Q: What does RPBE give for N diffusion along the coincidence interface of Ir(111) with Si-terminated 3C-SiC(111) (matched at 4:3 surface cells, rotated by 30°, SiC strained by 1.9% and 1.9%) (remark: the same calculation in r2SCAN missed its lab check; an idealized interface)?
A: The activation energy including any defect formation (along [-101]) is 1.74 eV, the activation energy including any defect formation (along [1-21]) is 1.74 eV, the activation energy in the easiest direction minus the bulk's is -0.27 eV and the activation energy in the easiest direction minus the bulk's, plus the segregation energy is -1.95 eV.

Q: What does r²SCAN on HSE06 geometries give for the B(N)-B(N) associate in hexagonal BN (at the measured lattice, charge +1, spin 1/2, about Cs symmetry, nucleus: N with 3 B at 1.40 to 1.42 Å, 2.51 Å from the atom with the most spin) (remark: in a test radical the isotropic part was over 25% off the all-electron value)?
A: The isotropic ¹⁴N hyperfine coupling a is 4.98 MHz and the axial ¹⁴N hyperfine coupling b (A∥ = a + 2b) is 4.92 MHz.

Task: estimate the r²SCAN + Landauer transport result for the bcc-W Σ5 (001) twist grain boundary containing C (interstitial, 1.99 solute atoms per nm²) (remark: this method missed its lab check on pure metals' clean boundaries; may not be converged).
Answer: specific resistance added to the clean boundary's -0.030 fΩ m², specific resistance 1.99 fΩ m², mean electron reflection probability 63.7 % and Landauer conductance per area 0.3209 ×10¹⁵ S/m²

Task: estimate the LAK on r²SCAN geometries result for an O atom (bonded to 3 Ga; 2.78 Å from the defect) at an O vacancy (charge 0; the missing O was bonded to 1 In and 2 Ga; nearest metals In at 1.3 Å, Ga at 1.8 Å, Ga at 2.4 Å, In at 3.3 Å and Zn at 3.5 Å) in amorphous In-Ga-Zn oxide (In:Ga:Zn = 2:3:1) (remark: such values missed their lab check; a learned potential made the glass).
Answer: quadrupole coupling C_Q of ¹⁷O 5.12 MHz

Task: estimate the HSE06 on r²SCAN+rVV10 geometries result for P42/nmc tetragonal Hf₀.₅Zr₀.₅O₂, La on 12.5% of cation sites, compensating O vacancies on 3.12% of O sites (clamped to the polar phase's (001) plane at 0% biaxial strain, in its own lowest orientation, one quasi-random Hf14Zr14La4O62 cell) (remark: not checked against measurements; the tetragonal cell is distorted, and is tetragonal only on average).
Answer: theoretical band gap (counting any defect levels) 5.45 eV

Task: estimate the binary-encounter-Bethe (BEB) theory on G0W0 levels//ωB97X-D3(BJ) result for gaseous HfCp(NH2) (name: amido(cyclopentadienyl)hafnium) (remark: not checked against measurements; spin-contaminated).
Answer: total electron-impact ionization cross section at 8 eV 1.17 Å², total electron-impact ionization cross section at 10 eV 2.53 Å², total electron-impact ionization cross section at 12 eV 4.26 Å², total electron-impact ionization cross section at 15 eV 6.93 Å², total electron-impact ionization cross section at 20 eV 11.3 Å² and total electron-impact ionization cross section at 30 eV 17.0 Å²

Task: estimate the HSE06 on r²SCAN geometries result for an O atom (bonded to 1 In, 1 Ga and 2 Zn; 3.62 Å from the defect) at interstitial H (charge +1; as a hydroxyl; nearest metals Zn at 2.3 Å, Zn at 2.4 Å, Zn at 2.6 Å, In at 2.8 Å and Zn at 3.0 Å) in amorphous In-Ga-Zn-O (In:Ga:Zn = 5:1:3) (remark: such values missed their lab check; a learned potential made the glass).
Answer: quadrupole coupling C_Q of ¹⁷O -4.12 MHz

Task: estimate the rev-vdW-DF2//r²SCAN+rVV10 result for the removal of one surface atom as GaO(g) on initially bare GaAs(110), after adsorbing 2.2 O per nm² (1.35 nm² cell) (remark: not checked against measurements; a rebuilt layer, which a real surface needn't reach; an upper bound).
Answer: removal energy (at the easiest site found, with any ligands taken from the surface) 5.78 eV